DFT results

hexagonal GaZr3Hf3Sb2 in P-62m, (10-10) facet, terminated by Zr over Sb / DFT (r2SCAN) / E_surf: 1.76 J/m²
tetragonal TaTi4N4 in I4/m, (110) facet, terminated by TiN over TiN and Ta / DFT (r2SCAN) / E_surf: 2.55 J/m²